Formula; Space group; Case; Functional; Remark; Result
In2Cu5Ir5; P2/c; 2 + 2 superlattice; r²SCAN; -; average DOS within approximately ±0.4 eV of the Fermi level 0.766 states/eV per atom
Z-phase NbCrN; -; -; OFR2; doubtful: it includes the strain energy of another functional's geometry; E_f -0.92 eV per atom